## cubic LiBr (110)/tetragonal SnO2 (110) interface
r²SCAN+rVV10 results
work of separation W_sep: 0.888 J m-2
shortest interatomic distance across the interface: 1.83 Å
interfacial dipole: -0.985 eV

## F-43m GaAs(110) on Pnma SrTa2O6(100)
r²SCAN+rVV10 results
work of separation W_sep: 0.935 J m-2
shortest interatomic distance across the interface: 2.03 Å
interfacial dipole: 1.67 eV